Simulation summary

We ran DFT (r2SCAN) on Co1 Hf1 Sc1 in No. 12 and found that its Sc 3d PDOS at E_F (states/eV/Sc atom) is 0.68, its Hf 5d PDOS at E_F (states/eV/Hf atom) is 0.72 and its Co 3d PDOS at E_F (states/eV/Co atom) is 0.35. We ran DFT (r2SCAN) on Cu6 Pd12 Pt1 in No. 148 and found that its Pd 4d PDOS at E_F (states/eV/Pd atom) is 1.38, its Pt 5d PDOS at E_F (states/eV/Pt atom) is 1.75 and its Cu 3d PDOS at E_F (states/eV/Cu atom) is 0.37. We ran DFT (r2SCAN) on La2 O2 Sc4 Si3 in No. 139 and found that its La 5d PDOS at E_F (states/eV/La atom) is 0.41, its La 4f PDOS at E_F (states/eV/La atom) is 0.067, its Sc 3d PDOS at E_F (states/eV/Sc atom) is 0.50, its Si 3p PDOS at E_F (states/eV/Si atom) is 0.15 and its O 2p PDOS at E_F (states/eV/O atom) is 0.024. We ran DFT (r2SCAN) on LaTc4Ge2 in Cmmm and found that its La 5d PDOS at E_F (states/eV/La atom) is 0.27, its La 4f PDOS at E_F (states/eV/La atom) is 0.070, its Tc 4d PDOS at E_F (states/eV/Tc atom) is 0.64, its Ge 4s PDOS at E_F (states/eV/Ge atom) is 0.019 and its Ge 4p PDOS at E_F (states/eV/Ge atom) is 0.21. When Ti2Ta3Mo4 in P-3m1 is calculated with DFT (r2SCAN), the Ti 3d PDOS at E_F (states/eV/Ti atom) is 1.10, the Ta 5d PDOS at E_F (states/eV/Ta atom) is 0.76 and the Mo 4d PDOS at E_F (states/eV/Mo atom) is 0.86. When Ru1 Ta3 V1 in No. 12 is calculated with DFT (r2SCAN), the Ta 5d PDOS at E_F (states/eV/Ta atom) is 0.47, the V 3d PDOS at E_F (states/eV/V atom) is 0.80 and the Ru 4d PDOS at E_F (states/eV/Ru atom) is 0.21. When Mg3 Pt1 in No. 194 is calculated with DFT (r2SCAN), the Pt 5d PDOS at E_F (states/eV/Pt atom) is 0.16. When Pd4CuSb2 in P4/mmm is calculated with DFT (r2SCAN), the Pd 4d PDOS at E_F (states/eV/Pd atom) is 0.33, the Cu 3d PDOS at E_F (states/eV/Cu atom) is 0.13, the Sb 5s PDOS at E_F (states/eV/Sb atom) is 0.088 and the Sb 5p PDOS at E_F (states/eV/Sb atom) is 0.57. We ran DFT (r2SCAN) on Ca2 Ga1 Sn1 in No. 38 and found that its Ca 3d PDOS at E_F (states/eV/Ca atom) is 0.23, its Ga 4s PDOS at E_F (states/eV/Ga atom) is 0.013, its Ga 4p PDOS at E_F (states/eV/Ga atom) is 0.39, its Sn 5s PDOS at E_F (states/eV/Sn atom) is 0.003 and its Sn 5p PDOS at E_F (states/eV/Sn atom) is 0.18. We ran DFT (r2SCAN) on Ba2 Ga5 Pd1 in No. 63 and found that its Ba 5d PDOS at E_F (states/eV/Ba atom) is 0.27, its Pd 4d PDOS at E_F (states/eV/Pd atom) is 0.15, its Ga 4s PDOS at E_F (states/eV/Ga atom) is 0.033 and its Ga 4p PDOS at E_F (states/eV/Ga atom) is 0.29. When B1 Ga1 Nb4 in No. 124 is calculated with DFT (r2SCAN), the Nb 4d PDOS at E_F (states/eV/Nb atom) is 0.79, the Ga 4s PDOS at E_F (states/eV/Ga atom) is 0.010, the Ga 4p PDOS at E_F (states/eV/Ga atom) is 0.14 and the B 2p PDOS at E_F (states/eV/B atom) is 0.13. When Ca2Ir3PdSi4 in P-4m2 is calculated with DFT (r2SCAN), the Ca 3d PDOS at E_F (states/eV/Ca atom) is 0.46, the Ir 5d PDOS at E_F (states/eV/Ir atom) is 0.55, the Pd 4d PDOS at E_F (states/eV/Pd atom) is 0.30 and the Si 3p PDOS at E_F (states/eV/Si atom) is 0.46.